bare β-Si3N4(0001), C atom (bonded to 3 H and C; C-C 1.48 Å) of intact adsorbed acetylacetone (enol), coverage 0.67 per nm²
functional: PBEsol ΔSCF on r²SCAN+rVV10 geometries
remark: its lab check passed, but had no case like this; the surface is metastable, as it has a lower form; at best metastable, as a reacted form is lower
core-level C 1s binding energy (from the vacuum level of the adsorbate-free surface, calibrated to one measured line): 291.52 eV